DFT results

harmonic transition-state theory on RPBE//rev-vdW-DF2 gives the reaction H2* → 2 H* on Rh(111) precovered with 3.0 CH2CHCH2 per nm² (1.01 nm² cell) (remark: an adsorbed state may be short-lived; it may split as it lands) a log10 of the forward rate constant in s⁻¹ (200 °C) of 11.7, a log10 of the forward rate constant in s⁻¹ (300 °C) of 11.9 and a log10 of the forward rate constant in s⁻¹ (400 °C) of 12.0.
harmonic transition-state theory on optB88-vdW//rev-vdW-DF2 gives the reaction cyclo[C(CHCH)CHCHCHCH]* + O* → cyclo[C(CHC)CHCHCHCH]* + OH* on Mo(110) (remark: the same calculation in rev-vdW-DF2 missed its lab check on barriers) a log10 of the forward rate constant in s⁻¹ (200 °C, per site at unit coverages) of -0.3, a log10 of the forward rate constant in s⁻¹ (300 °C, per site at unit coverages) of 2.0, a log10 of the forward rate constant in s⁻¹ (400 °C, per site at unit coverages) of 3.7 and a log10 of the backward rate constant in s⁻¹ (300 °C, per site at unit coverages) of 9.6.
harmonic transition-state theory on RPBE//rev-vdW-DF2 gives the reaction Ru(EtCp)(dmpd)* + O* → Ru(dmpd)* + cyclo[C(CH2CH3)(O)CHCHCHCH]* on Ru(10-15) (dmpd: 2,4-dimethylpentadienyl) (remark: the saddle is only one stage's, and another may be higher; a lower path, on which other bonds change too, may exist; the barrier may be far too high, as the path may not begin at the reactant's lowest pose; DFT didn't follow the whole path) a log10 of the forward rate constant in s⁻¹ (200 °C, per site at unit coverages) of -20.4, a log10 of the forward rate constant in s⁻¹ (300 °C, per site at unit coverages) of -14.6, a log10 of the forward rate constant in s⁻¹ (400 °C, per site at unit coverages) of -10.6 and a log10 of the backward rate constant in s⁻¹ (300 °C, per site at unit coverages) of -11.9.
harmonic transition-state theory on rev-vdW-DF2 predicts that splitting of chemisorbed Ir(CH2CHCH) into a iridium adatom and adsorbed CH2CHCH on Ir(211) (remark: this method missed its lab check on barriers) has a log10 of the forward rate constant in s⁻¹ (200 °C) of 4.9, a log10 of the forward rate constant in s⁻¹ (300 °C) of 6.3, a log10 of the forward rate constant in s⁻¹ (400 °C) of 7.3 and a log10 of the backward rate constant in s⁻¹ (300 °C, per site at unit coverages) of 7.1.